Calculated properties

Na2ZnF5 (Immm) | r2SCAN meta-GGA | ΔHf: -2.46 eV/atom
rhombohedral Cs2Zn3ScF12 (R-3m, #166) | r2SCAN meta-GGA | ΔHf: -2.99 eV/atom
orthorhombic RhPd2PtGa2 (Pmc21, #26) | r2SCAN meta-GGA | ΔHf: -0.60 eV/atom
trigonal FeCmTeO6 (P-31c, #163) | r2SCAN+U | ΔHf: -2.11 eV/atom
trigonal BiFeSbO6 (P-3, #147) | r2SCAN+U | ΔHf: -1.49 eV/atom
BaInBi (Pnma) | r2SCAN+rVV10 | ΔHf: -0.70 eV/atom
CaFeIr (Imma) | r2SCAN meta-GGA | ΔHf: -0.26 eV/atom
Ba3YMo2O9 (Cm) | r2SCAN+U | ΔHf: -2.94 eV/atom